First-principles data

| formula | space group | theory | min. optical phonon freq. at Γ (imag. as negative) [cm⁻¹] |
|---|---|---|---|
| Fe3SnAl2 | P4/mmm | PET-OMat-S (machine-learned potential) | 125.8 |